First-principles data

Q: What does r²SCAN+rVV10 give for a free-standing (111) slab of polar orthorhombic (Pca21) Hf₀.₅Zr₀.₅O₂ with 5 cation layers (polar axis c, Hf and Zr in alternate planes, with 1 × (O replaced by N on the positive face and H⁺ added on the negative face) per 45 Å² cell) (remark: not checked against measurements)?
A: The mean bond length of OH bound to 2 cations (at the polarization's negative face) is 2.20 Å and the mean Bader charge of OH bound to 2 cations (at the polarization's negative face) is -0.71 e.

Task: estimate the r²SCAN+rVV10 result for a free-standing (001) slab of polar orthorhombic (Pca21) ZrO₂ with 4 cation layers (polar along c, each face carrying 2 H₂O per 27 Å² cell, with 1 H⁺ fewer on the positive face and 1 more on the negative face) (remark: not checked against measurements).
Answer: mean bond length of OH bound to 2 cations (at the polarization's negative face) 2.20 Å, mean Bader charge of OH bound to 2 cations (at the polarization's negative face) -0.69 e, mean bond length of H2O bound to 1 cation (at the polarization's negative face) 2.29 Å and mean Bader charge of H2O bound to 1 cation (at the polarization's negative face) -0.02 e